First-principles data

stannite copper cadmium tin selenide (space group I-42m), (100)-plane biaxial strain: -2.4%
functional: DFT-r2SCAN
strain energy Es: 5.516 meV/atom
mean in-plane stress σ∥ (positive = tensile): -1.532 GPa

Al2Mg2S3Te2 (space group P-3m1), ε_biax = -2.4% in the (0001) plane, all other strains zero
functional: r2SCAN+D3(BJ)
strain energy Es: 11.31 meV/atom
mean in-plane stress σ∥ (positive = tensile): -3.333 GPa

As2BaTi (space group P6_3/mmc), (0001)-plane biaxial strain: +3.6%
functional: DFT-PBEsol
strain energy Es: 15.39 meV/atom
mean in-plane stress σ∥ (positive = tensile): 2.830 GPa

pyroxene-type BiGaO3, (010)-plane biaxial strain: +0.75%
functional: DFT-r2SCAN
strain energy Es: 0.602 meV/atom
mean in-plane stress σ∥ (positive = tensile): 0.908 GPa

Al3As2N (space group I-4m2), +1.5% axial strain in the [110] direction
functional: AM05
strain energy Es: 1.458 meV/atom
uniaxial tensile stress (negative in compression): 1.804 GPa

CuAl2-type NiTa2, ε_biax = +3% in the (001) plane, all other strains zero
functional: EAM (force field)
strain energy Es: 34.37 meV/atom
mean in-plane stress σ∥ (positive = tensile): 11.32 GPa

AsPPdRb2 (space group P2_1/m), ε_biax = +2.4% in the (001) plane, all other strains zero
functional: DFT-r2SCAN
strain energy Es: 4.874 meV/atom
mean in-plane stress σ∥ (positive = tensile): 1.018 GPa

BaCdOPo (space group P6_3mc), (10-10)-plane biaxial strain: +0.75%
functional: vdW-DF2
strain energy Es: 0.581 meV/atom
mean in-plane stress σ∥ (positive = tensile): 0.404 GPa

magnesium aluminium oxide spinel (space group Fd-3m), (111)-plane biaxial strain: -1.6%
functional: rigid-ion Morse (force field)
strain energy Es: 6.340 meV/atom
mean in-plane stress σ∥ (positive = tensile): -6.897 GPa

pyrite-type N2Si, +1% axial strain in the [111] direction
functional: SevenNet-l3i5 (machine-learned potential)
strain energy Es: 1.476 meV/atom
uniaxial tensile stress (negative in compression): 6.272 GPa

Al2AsIn2P3 (space group R3m), uniaxial ε_[0001] = +2%, ε⊥ = 0
functional: DFT-PBEsol
strain energy Es: 3.982 meV/atom
uniaxial tensile stress (negative in compression): 2.696 GPa

In7P6Sb (space group R3m), +3% shear strain between [1-100] and [11-20]
functional: PET-OMAD-S (machine-learned potential)
strain energy Es: 2.066 meV/atom
shearing stress (τ): 0.837 GPa

Ga5AlP4As2 (space group P3m1), -1% uniaxial strain along [11-20]
functional: WC
strain energy Es: 0.814 meV/atom
uniaxial tensile stress (negative in compression): -1.167 GPa

stannite-type CdCu2SiTe4, -2% axial strain in the [100] direction
functional: DFT-r2SCAN
strain energy Es: 1.443 meV/atom
uniaxial tensile stress (negative in compression): -0.811 GPa

t-lanthanum orthoniobate, (001)-plane biaxial strain: +1.6%
functional: DFT-PBEsol
strain energy Es: 5.329 meV/atom
mean in-plane stress σ∥ (positive = tensile): 3.756 GPa

BGaP2 (space group R3m), uniaxial ε_[1-100] = +3%, ε⊥ = 0
functional: rev-vdW-DF2
strain energy Es: 8.560 meV/atom
uniaxial tensile stress (negative in compression): 5.543 GPa